Zr2N2O (I4/mmm) / GGA-PBEsol / atomic volume: 17.5 Å³/atom